First-principles data

r²SCAN+rVV10 predicts that BCl3 adsorbed on amorphous SiO2 with 4.1×10¹⁴ OH/cm² (cell footprint 1.45 nm²) (remark: one patch of a glass that a learned potential made; the slab has a lower form) has a shift in the slab cell's dipole moment caused by adsorption (positive end towards vacuum counted as positive) of -0.50 e Å, a zero-point energy (ZPE) contribution to the adsorption energy of 0.00 eV and an entropy change on adsorption (harmonic approximation, 250 °C, 1 bar) of -176 J/(mol K).
r²SCAN+rVV10 predicts that MoO2Cl2 adsorbed on TiN(111) with θ(O) = 1 at the next N sites and θ(H) = 1/3 on top of the O (cell footprint 0.93 nm²) (remark: crowded by its periodic images; the adsorbed molecule is an ion) has a shift in the slab cell's dipole moment caused by adsorption (positive end towards vacuum counted as positive) of -1.01 e Å, an adsorption-induced change in work function, ΔW of 1.97 eV, a zero-point energy (ZPE) contribution to the adsorption energy of -0.07 eV and an entropy change on adsorption (harmonic approximation, 250 °C, 1 bar) of -181 J/(mol K).
r²SCAN+rVV10 gives H2 adsorbed on a full inhibitor layer of acetylacetone (enol) (bound by Hacac → C5H7O2* + ½ H2; 2.5 per nm²) on bare Ru(0001) (1.57 nm² cell) (remark: the adsorbed molecule has a nearly broken bond) a shift in the slab cell's dipole moment caused by adsorption (positive end towards vacuum counted as positive) of 0.01 e Å, an adsorption-induced change in work function, ΔW of -0.02 eV, a zero-point energy (ZPE) contribution to the adsorption energy of 0.11 eV and an entropy change on adsorption (harmonic approximation, 250 °C, 1 bar) of -116 J/(mol K).
r²SCAN+rVV10 predicts that acetylacetone (enol) adsorbed on amorphous HfO2 with 6.7×10¹⁴ OH/cm² (cell footprint 1.19 nm²) (remark: one patch of a glass that a learned potential made) has a shift in the slab cell's dipole moment caused by adsorption (positive end towards vacuum counted as positive) of 0.30 e Å, a zero-point energy (ZPE) contribution to the adsorption energy of 0.06 eV and an entropy change on adsorption (harmonic approximation, 250 °C, 1 bar) of -189 J/(mol K).
r²SCAN+rVV10 gives SiHCl3 adsorbed on Si(110) slab with one H adsorbed on each Si atom of the top layer (cell footprint 1.25 nm²) a shift in the slab cell's dipole moment caused by adsorption (positive end towards vacuum counted as positive) of 0.16 e Å, a zero-point energy (ZPE) contribution to the adsorption energy of 0.01 eV and an entropy change on adsorption (harmonic approximation, 250 °C, 1 bar) of -148 J/(mol K).
r²SCAN+rVV10 predicts that tricarbonyl(trimethylenemethane)ruthenium adsorbed on amorphous Ta2O5 with 4.7 OH per nm² (1.27 nm² cell) (remark: one patch of a glass that a learned potential made; the slab has a lower form) has a shift in the slab cell's dipole moment caused by adsorption (positive end towards vacuum counted as positive) of -0.06 e Å, a zero-point energy (ZPE) contribution to the adsorption energy of 0.03 eV and an entropy change on adsorption (harmonic approximation, 250 °C, 1 bar) of -183 J/(mol K).
r²SCAN+rVV10 gives bis(cyclopentadienyl)dimethylhafnium adsorbed on β-phase Si3N4(0001) covered by 6.0 OH and 6.0 NH per nm² (cell footprint 1.50 nm²) (remark: the slab has a lower form) a shift in the slab cell's dipole moment caused by adsorption (positive end towards vacuum counted as positive) of 0.76 e Å, a zero-point energy (ZPE) contribution to the adsorption energy of 0.04 eV and an entropy change on adsorption (harmonic approximation, 250 °C, 1 bar) of -187 J/(mol K).
r²SCAN+rVV10 predicts that H2 adsorbed on a-TiO2 surface terminated by OH (4.1 nm⁻²), with Ru(PhEt)(Et-chd) anchored through Ru to the O of a surface O-H group whose H has moved to the Et-chd ligand (cell footprint 1.46 nm²) (remark: one patch of a glass that a learned potential made; the precursor's own reaction is doubtful) has a shift in the slab cell's dipole moment caused by adsorption (positive end towards vacuum counted as positive) of 0.00 e Å, a zero-point energy (ZPE) contribution to the adsorption energy of 0.05 eV and an entropy change on adsorption (harmonic approximation, 250 °C, 1 bar) of -69 J/(mol K).